Simulation summary

Ba3Sr2Ca (Pm); PBEsol; mean distance from Ba to its 12 nearest neighbours: 4.216 Å; mean distance from Sr to its 12 nearest neighbours: 4.213 Å